1. monoclinic S3SeZr2 (space group C2/m), P substituting for Se (P(Se)), 1 in 6: r2SCAN+D3(BJ) substitution energy 2.54 eV
2. cubic Ag4LaZn (space group F-43m), Ni substituting for Ag (Ni(Ag)), 1 in 16: r2SCAN meta-GGA substitution energy 0.34 eV
3. YRu2GeP (space group I4mm), Cu substituting for Ru, 1 in 10: r2SCAN meta-GGA substitution energy 1.48 eV
4. tetragonal Cu6NbSe8Ta (space group I-4m2), Sb substituting for Se (Sb(Se)) (next to 3 Cu and 1 Ta), 1 in 16: DFT (PBEsol) substitution energy 1.94 eV
5. monoclinic Mg4Pd2Sn5 (space group P2/m), Cd substituting for Sn (Cd(Sn)) (site 2 of 3), 1 in 15: SCAN+rVV10 (remark: doubtful: it includes the strain energy of another functional's geometry) substitution energy -0.07 eV
6. AlC2Zr3 MAX phase (space group P6_3/mmc), N substituting for C (N(C)), 1 in 16: DFT (PBEsol) substitution energy -2.19 eV
7. hexagonal In3Zn2 (space group P6_3/mmc), Al substituting for In (Al(In)) (10-fold site), 1 in 18: HSE06 hybrid DFT substitution energy 0.30 eV
8. tetragonal dititanium carbide (space group I4_1/amd), O substituting for C (O(C)), 1 in 8: DFT (PBEsol) substitution energy -3.47 eV
9. SnSi3Ge4 (space group Fmm2), In substituting for Sn, 1 in 4: MACE-MPA-0 (machine-learned potential) substitution energy 0.39 eV
10. monoclinic Cu2HgS3SnTe (space group Cm), Se substituting for S (Se(S)) (site 2 of 2), 1 in 12: DFT (PBEsol) substitution energy 0.11 eV
11. rhombohedral Al6C3N2 (space group R-3m), F substituting for C (F(C)) (6-fold site), 1 in 12: r2SCAN meta-GGA substitution energy -0.21 eV
12. tetragonal Cu2HgS4Sn (space group I-42m), Se substituting for Sn (Se(Sn)), 1 in 5: r2SCAN meta-GGA substitution energy 2.75 eV
13. hexagonal BaFeO3, Rh substituting for Fe (Rh(Fe)) (site 1 of 2), 1 in 6: DFT (PBEsol) substitution energy 2.00 eV
14. orthorhombic Al8CoLa2 (space group Cmmm), Ga substituting for Al (Ga(Al)) (site 3 of 3), 1 in 24: DFT (PBEsol) substitution energy -0.05 eV
15. D03 Fe3Ga, Bi substituting for Ga (Bi(Ga)), 1 in 8: BEEF-vdW (remark: doubtful: it includes the strain energy of another functional's geometry) substitution energy 2.30 eV
16. orthorhombic SScTe (space group Cmcm), Cl substituting for Te (Cl(Te)), 1 in 12: r2SCAN meta-GGA substitution energy -1.73 eV
17. Mg2MnO3 (space group Immm), Au substituting for Mn, 1 in 6: r2SCAN meta-GGA substitution energy 4.88 eV
18. tetragonal As2B3Sb (space group I-4m2), S substituting for As (S(As)), 1 in 10: SCAN (remark: doubtful: it includes the strain energy of another functional's geometry) substitution energy 1.65 eV
19. orthorhombic AlGeO5Y (space group Pbam), Cd substituting for Al (Cd(Al)), 1 in 4: AM05 (remark: doubtful: it includes the strain energy of another functional's geometry) substitution energy 8.06 eV
20. cubic B3Ba4N6Na (space group Im-3m), C substituting for N (C(N)), 1 in 12: HSE06 hybrid DFT (remark: doubtful: the run may have ended in a false, metastable or unconverged electronic or spin state) substitution energy 4.10 eV
21. BaMgH4 (space group Cmcm), Bi substituting for Mg, 1 in 8: r2SCAN meta-GGA substitution energy 3.87 eV
22. monoclinic Ga3Sc5 (space group C2/m), Al substituting for Ga (Al(Ga)) (site 2 of 2), 1 in 12: PET-OMat-S (machine-learned potential) substitution energy 0.55 eV
23. Hf2V2C3 (space group C2/m), Zr substituting for Hf, 1 in 10: HSE06 hybrid DFT substitution energy 0.02 eV
24. orthorhombic BaF4H2O2Te (space group Pmn2_1), Al substituting for Te (Al(Te)), 1 in 4: r2SCAN meta-GGA substitution energy -3.90 eV
25. hexagonal CCdFO3Rb (space group P-6c2), Cs substituting for Rb (Cs(Rb)), 1 in 6: r2SCAN meta-GGA substitution energy 0.15 eV
26. cubic indium germanate (space group Fd-3m), Pt substituting for In (Pt(In)), 1 in 8: HSE06 hybrid DFT substitution energy 4.07 eV
27. tetragonal CuInMg2S4 (space group I-42m), Bi substituting for S (Bi(S)), 1 in 16: DFT (PBEsol) (remark: doubtful) substitution energy 3.25 eV
28. ferroelectric LiTaO3 (space group R3c), Na substituting for Li, 1 in 8: HSE06 hybrid DFT (remark: doubtful: it includes the strain energy of another functional's geometry) substitution energy 0.78 eV
29. hexagonal Cu2YZn3 (space group P6/mmm), Gd substituting for Y (Gd(Y)), 1 in 6: HSE06 hybrid DFT substitution energy 0.18 eV
30. tetragonal iridium oxide (space group P4_2/mnm), Pt substituting for Ir (Pt(Ir)), 1 in 8: optB88-vdW (remark: doubtful: it includes the strain energy of another functional's geometry) substitution energy 1.29 eV
31. rhombohedral BiFeO3 (space group R3c), Hf substituting for Bi, 1 in 6: rMS-RPBEl (remark: doubtful: it includes the strain energy of another functional's geometry) substitution energy -5.52 eV
32. trigonal AsSb4Te7 (space group P-3m1), Ge substituting for As (Ge(As)), 1 in 4: PBEsol+D3(BJ) (remark: doubtful: it includes the strain energy of another functional's geometry) substitution energy -0.57 eV